Simulation summary

[HSE06] CdHg2Zn2S5 (space group R3m), at 2 GPa: change in volume = -2.932 %
[r²SCAN] Ba2PdGa3 (space group Fmmm): density of states within about 0.4 eV of the Fermi level = 0.646 states/eV per atom
[DD-r2SCANH] cubic Rn (space group Fm-3m), relaxed from fcc: theoretical smallest direct gap = 8.275 eV
[r2SCAN-L] orthorhombic Pb3S2Te (space group Immm): energy of formation = -0.60 eV/atom
[r²SCAN] rhombohedral GaMn2VO6 (space group R3), ε_biax = +1.6% in the (0001) plane, all other strains zero: net moment = 1.00 μB/atom
[r2SCAN+D3(BJ)] Sr2IrO4 (space group I4/mmm): energy of formation = -2.22 eV/atom
[LDA] orthorhombic CdPbSe2 (space group Amm2) (remark: doubtful: it includes the strain energy of another functional's geometry): energy of formation = -0.33 eV/atom
[MACE-MPA-0 (machine-learned potential)] trigonal MoVTiN3 (space group P3m1): elastic constant C44 = 132.6 GPa, Poisson's ratio (Hill average) = 0.320, longitudinal speed of sound in a polycrystal = 7.598 km/s, transverse speed of sound in a polycrystal = 3.910 km/s, elastic Debye temperature = 614.0 K